Computed values

When orthorhombic NiTaTe2 (space group Pmna, No. 53) is calculated with r2SCAN+rVV10, the interlayer spacing in the crystal is 7.36 Å and the shortest interatomic distance between layers is 3.93 Å.
When orthorhombic As2O6S (space group P21212, No. 18) is calculated with r2SCAN+rVV10, the interlayer spacing in the crystal is 4.71 Å and the shortest interatomic distance between layers is 2.91 Å.
When orthorhombic CrIrTe (space group Cmcm, No. 63) is calculated with r2SCAN+rVV10, the interlayer spacing in the crystal is 8.41 Å and the shortest interatomic distance between layers is 3.98 Å.
When triclinic AsAuTe (space group P-1, No. 2) is calculated with r2SCAN+rVV10, the interlayer spacing in the crystal is 5.82 Å and the shortest interatomic distance between layers is 3.38 Å.
We ran r2SCAN+rVV10 on orthorhombic Ca4Pt (space group Cmce, No. 64) and found that its interlayer spacing in the crystal is 6.91 Å and its shortest interatomic distance between layers is 4.01 Å.
When RhTiTe4 (space group C2/m) is calculated with r2SCAN+rVV10, the interlayer spacing in the crystal is 6.83 Å and the shortest interatomic distance between layers is 4.01 Å.
When orthorhombic FeC6N2H4Br2 (space group Pmc21, No. 26) is calculated with r2SCAN+rVV10, the interlayer spacing in the crystal is 7.18 Å and the shortest interatomic distance between layers is 2.30 Å.
We ran r2SCAN+rVV10 on orthorhombic Au2O7Te2 (space group Pba2, No. 32) and found that its interlayer spacing in the crystal is 3.97 Å and its shortest interatomic distance between layers is 2.79 Å.
We ran r2SCAN+rVV10 on trigonal BiClPo (space group P3m1, No. 156) and found that its interlayer spacing in the crystal is 6.25 Å and its shortest interatomic distance between layers is 3.69 Å.
When triclinic Ce(H2PO2)3·H2O (space group P-1, No. 2) is calculated with r2SCAN+rVV10, the interlayer spacing in the crystal is 6.74 Å and the shortest interatomic distance between layers is 1.82 Å.
We ran r2SCAN+rVV10 on monoclinic TaTe6Ti2 (space group C2/m, No. 12) and found that its interlayer spacing in the crystal is 6.73 Å and its shortest interatomic distance between layers is 3.89 Å.
We ran r2SCAN+rVV10 on monoclinic C6H10CdN4O8S2 (space group P21/c, No. 14) and found that its interlayer spacing in the crystal is 8.58 Å and its shortest interatomic distance between layers is 2.12 Å.